First-principles data

[DFT-r2SCAN] MgZrN2 in Pnma, at 300 K: median speed (heat carriers along the worst direction) = 3.1 km/s, median lifetime (heat carriers along the worst direction) = 38 ps